1. ordered InP0.125As0.875 (space group R3m): MACE-MPA-0 (machine-learned potential) E_form -0.24 eV atom⁻¹
2. Cu4In2Al2S6TeSe (space group P1): DFT-PBEsol E_form -0.58 eV atom⁻¹
3. CsVI3 (space group P63/mmc): DFT-PBEsol (remark: not the ground state) maximum atom-resolved spin moment 2.699 μB; vs expt.: ordered moment = 1.6 μB (CsNiCl3 type, for V, extrapolated to 0 K)
4. BaZnAlSi2 (space group I-4m2), neutral barium vacancy (V_Ba), 25-atom simulation cell: DFT-r2SCAN near-Fermi-level density of states (DOS, window half-width ≈ 0.4 eV) 0.272 states/eV per atom
5. RhPt2Sn4 (space group C2/m): DFT-HSE06 computed E_g 0.00 eV
6. TaNiB (001) surface (space group Cmcm), 9.1 Å thick film: DFT-r2SCAN (remark: doubtful) near-Fermi-level density of states (DOS, window half-width ≈ 0.2 eV) 0.597 states/eV per atom
7. ordered ZnS0.5Se0.5 (space group Pm), neutral selenium-on-sulfur antisite defect (Se_S) (site 3 of 4), 32-atom simulation cell: DFT-HSE06 average outward breathing displacement of the defect's nearest neighbours 0.078 Å, largest host-atom relaxation distance 0.089 Å
8. Ca2Al2O5 (space group Ima2), Pd substituting for Ca, 25% Pd: r2SCAN+SOC computed highest occupied to lowest unoccupied eigenvalue gap 0.997 eV